r2SCAN on a learned potential's geometries run on an extra F atom in amorphous MoN, mean over cells (remark: a learned potential made the glass; too high, as those sites weren't relaxed in DFT) finished: median energy of its other sites above the most stable = 2.81 eV
r2SCAN on a learned potential's geometries run on excess hydrogen atom in a-Cu50Zr50, mean of the per-cell values (remark: a learned potential made the glass; too high, as those sites weren't relaxed in DFT) finished: median energy of its other sites above the most stable = 0.64 eV
r2SCAN on a learned potential's geometries run on an extra O atom in amorphous Ru72B28, mean over cells (remark: a learned potential made the glass; too high, as those sites weren't relaxed in DFT) finished: median energy of its other sites above the most stable = 1.51 eV
r2SCAN on a learned potential's geometries run on excess nitrogen atom in a-WN, mean of the per-cell values (remark: a learned potential made the glass; too high, as those sites weren't relaxed in DFT) finished: median energy of its other sites above the most stable = 2.99 eV
r2SCAN on a learned potential's geometries run on excess hydrogen atom in a-Ru50Ta50, mean of the per-cell values (remark: a learned potential made the glass; too high, as those sites weren't relaxed in DFT) finished: median energy of its other sites above the most stable = 0.55 eV
r2SCAN on a learned potential's geometries run on excess oxygen atom in a-Ta50Si20N30, mean of the per-cell values (remark: a learned potential made the glass; too high, as those sites weren't relaxed in DFT) finished: median energy of its other sites above the most stable = 2.02 eV
r2SCAN on a learned potential's geometries run on excess fluorine atom in a-Ti42Si8N50, mean of the per-cell values (remark: a learned potential made the glass; too high, as those sites weren't relaxed in DFT) finished: median energy of its other sites above the most stable = 2.12 eV
r2SCAN on a learned potential's geometries run on excess nitrogen atom in a-TiSi, mean of the per-cell values (remark: a learned potential made the glass; too high, as those sites weren't relaxed in DFT) finished: median energy of its other sites above the most stable = 1.92 eV
r2SCAN on a learned potential's geometries run on an extra C atom in amorphous TiSi, mean over cells (remark: a learned potential made the glass; too high, as those sites weren't relaxed in DFT) finished: median energy of its other sites above the most stable = 1.72 eV